Computed values

With RPA@r2SCAN, we obtain for CaHgF₄ (space group P4/mmm, No. 123) an excess enthalpy over a mechanical mixture of Fm-3m CaF₂ and Fm-3m HgF₂ of 6.701 meV per atom.
With PET-OMAD-S (machine-learned potential), we obtain for CsRbV2N4 (space group F-43m) (-2% uniaxial strain along [110]) a cell volume per atom of 17 Å³/atom.
With HSE, we obtain for TaTi₄CN₄ (space group P3m1, No. 156) a density of states N(E) averaged over approximately EF ± 0.2 eV of 0.227 states/eV per atom, a spin polarization near EF of 28.55 % and a largest atomic spin magnetic moment of 0.613 Bohr magnetons.
Calculations on AuCu₆Si (space group P-6m2, No. 187) with PET-MAD-S 1.6 (machine-learned potential) yield a modulus of rigidity (Hill average) of 52.65 GPa, an isotropic Young's modulus in the Voigt–Reuss–Hill (VRH) scheme of 141.2 GPa, an elastic constant C11 of 222.9 GPa, an elastic constant C12 of 119.6 GPa, an elastic constant C13 of 100.7 GPa and an elastic constant C33 of 244.1 GPa.